DFT results

rev-vdW-DF2 run on 1T'-tantalum(IV) telluride (C2/m, no. 12) finished: magnetic moment = 0.00 μB per atom
r²SCAN run on monoclinic Cu2 O7 Sr4(101) surface (P2_1/c, no. 14) finished: surface energy = 0.91 J/m²